According to PBEsol ΔSCF on r2SCAN+rVV10 geometries, a surface Ga atom (bonded to 5 O, and to O of the adsorbate; 1.6 Å below the adsorbate-free surface's top heavy atom) beside intact adsorbed HCOOH on clean β-Ga₂O₃(010) surface (coverage 0.73 per nm²) (remark: its lab check passed, but had no case like this; the surface is metastable, as it has a lower form; its calibration, in a metal, may not carry over; at best metastable, as a reacted form is lower; a bond of the surface opens) has a core-level Ga 2p3/2 binding energy (from the vacuum level of the adsorbate-free surface, calibrated to one measured line) of 1122.95 eV.